| crystal | system | theory | remark | stretched Rh-O bond length in the TS geometry (bond breaking) [Å] | magnitude of the imaginary vibrational wavenumber at the saddle point, slab kept rigid [1/cm] | net QTAIM charge on the adsorbate in the transition state [e] | zero-point vibrational energy correction to the forward reaction barrier [eV] |
|---|---|---|---|---|---|---|---|
| reaction Rh(hfac)* → Rh* + hfac* on Rh(211) | hfac: hexafluoroacetylacetonate | rev-vdW-DF2 | the barrier may be too low, as DFT didn't follow the whole path; the saddle is mainly another motion than the bond's breaking | 3.68 | 24 | -0.80 | -0.04 |